Crystal; System; Method; Smallest-magnitude principal value of the ¹H hyperfine tensor [MHz]; ¹H principal hyperfine coupling constant (intermediate in magnitude) [MHz]; Strongest principal component of the ¹H hyperfine interaction [MHz]
zinc-blende gallium arsenide; Ga antisite on the As site paired with H in an interstitial position, charge 0, spin 1/2, about Cs symmetry, nucleus: H with 2 Ga at 1.66 to 1.69 Å, part of the defect, 1.69 Å from the atom with the most spin; DFT-HSE06; -0.75; -10.4; -14.6